Calculations on orthorhombic Ru₂GeSi (Pmn2₁, orthorhombic) (in the Ni₂GeSi lattice) with PBE yield a DOS within ~0.2 eV of EF of 0.774 states/eV per atom. With HSE06@PBE, we obtain for Ag2ZnGeS4 (I-4) a theoretical lowest direct band-gap energy E_dir of 2.077 eV. In the lab, Ag2ZnGeS4 (tetragonal, I-42m) shows a band gap of 2.5 eV. Calculations on orthorhombic Sr₂Ca₂Bi₂O (Imm2, orthorhombic) with PBEsol yield a softest optical mode frequency at q = 0 (negative if unstable) of 48.81 1/cm. Calculations on SnC3 (P-4m2) with PBE yield a V/N of 10 Å^3/atom. With PET-OMat-S (machine-learned potential), we obtain for AlB2-type zirconium diboride (P6/mmm, hexagonal) (uniaxial ε_[112̄0] = +3.6%, ε⊥ = 0) (remark: without LO-TO splitting) a highest phonon wavenumber at q = 0 (without LO–TO splitting) of 728 1/cm. With PBEsol, we obtain for cubic Fe₇Co (Im3̄m, cubic) ((001) plane strained biaxially by +1%) a DOS within ~0.2 eV of EF of 0.831 states/eV per atom, a spin polarization near the Fermi level of 27.16 %, a maximum atom-resolved spin moment of 2.351 Bohr magnetons, an elastic strain energy of 2.031 meV atom⁻¹ and a mean in-plane stress σ∥ (positive = tensile) of 3.069 GPa. With r²SCAN+D3(BJ), we obtain for Sn2S3Se (Cm) (at 6 GPa) (remark: doubtful) an electron effective mass m* of 0.28 mₑ. With PET-OMat-S (machine-learned potential), we obtain for trigonal HfSi₃C₂Ge₂ (P3m1, trigonal) (under 12 GPa) a V/N of 14 Å^3/atom.